Task: estimate the PBEsol on HSE06 geometries result for a carbon substitutional on oxygen complexed with a magnesium substitutional on aluminum in alpha-Al₂O₃ (charge state -1, total spin 1, approximate point group C1).
Answer: integrated spin density summed over all Al sites 0.14 electrons, integrated spin density summed over all C sites 1.40 electrons, integrated spin density summed over all Mg sites 0.06 electrons and integrated spin density summed over all O sites 0.40 electrons

Q: What does HSE06 on r2SCAN geometries give for an O atom (bonded to 3 In; 1.50 Å from the defect) at an O vacancy holding two H (charge +2; as one H on metal and a hydroxyl; the missing O was bonded to 4 In; nearest metals In at 2.2 Å, In at 2.2 Å, In at 2.2 Å, In at 2.7 Å and In at 3.8 Å) in amorphous In-Ga oxide (In:Ga = 3:1) (remark: such values missed their lab check; a learned potential made the glass)?
A: The ¹⁷O QCC (C_Q) is 4.53 MHz.

Q: What does r²SCAN give for V_O + F near the interface of a-ZrO₂ on a-Al₂O₃ (at a depth of 0.9 Å in amorphous Al₂O₃ from interface 1) (remark: one site in one model; includes a wider rearrangement of the stack; a lower structure may be missing; not checked against measurements)?
A: The fluorine binding energy with respect to interstitial F 5.5 Å into amorphous Al₂O₃ (positive = bound), Fermi level at the valence-band maximum of amorphous ZrO₂ is 2.04 eV and the Eb(F) referenced to F interstitial 5.5 Å inside a-Al₂O₃, bound > 0, EF = midgap of a-ZrO₂ is 2.04 eV.

Task: estimate the r2SCAN molecular dynamics result for one impact of a neutral 50 eV Ar atom on Cl-terminated Ge(100)-(2×1) (one Cl per dimer atom) (normally incident, offset 0.1 Å from the centre of the widest interatomic gap at the top, straight-line path 0.09 Å from one Ge 2.6 Å below the top and 1.91 Å from a second Ge 4.0 Å below the top, Ts = 0 K, depth positive into the host from its highest atom, negative above) (remark: one trajectory, not a mean).
Answer: E_kin of the projectile at 26.1 fs 48.92 eV, E_kin of the projectile at 30.3 fs 46.41 eV, E_kin of the projectile at 41.2 fs 3.95 eV, E_kin of the projectile at 88.9 fs 4.39 eV, E_kin of the projectile at 131 fs 3.87 eV and E_kin of the projectile at 174.7 fs 4.15 eV